DFT results

Calculations on CsVSe2 (space group I4122, #98) with r2SCAN+rVV10 yield a calculated band gap of 0.00 eV.

With DFT-r2SCAN, we obtain for Ca2Ga2Te5 (space group Pna21, #33) (no spin) a calculated band gap of 1.41 eV.

Calculations on Rb4Ho4TcGe (space group P-1, #2) with DFT-r2SCAN (remark: 4f levels left out) yield a calculated band gap of 0.00 eV.

With DFT-HSE06, we obtain for aluminum monoxycarbide (Al2CO) (space group I-42d, #122) a calculated band gap of 2.84 eV.

Calculations on Cs3RbPb2Sn2 (space group C2, #5) (start: r²SCAN) with GW (G0W0@r2SCAN) yield a calculated band gap of 1.53 eV.

With r2SCAN+rVV10, we obtain for BiPtAlSe4 (space group Cmc21, #36) a calculated band gap of 1.16 eV.

Calculations on Ba5GeN2 (space group P21/m, #11) with DFT-r2SCAN yield a calculated band gap of 0.00 eV.

Calculations on Ag5(HF2)2F8 (space group C2/m, #12) with DFT-HSE06 yield a calculated band gap of 2.86 eV.

Calculations on IrB (space group P-6m2) with DFT-r2SCAN yield a calculated band gap of 0.00 eV.

With G0W0 with spin-orbit coupling, we obtain for cubic lead zirconate (space group Pm-3m, #221) a calculated band gap of 3.23 eV.

With DFT-r2SCAN, we obtain for ScTaN2 (space group P63/mmc, #194) a calculated band gap of 0.00 eV.

With DFT-HSE06, we obtain for BeCN2 (space group Pca21, #29) a calculated band gap of 3.05 eV.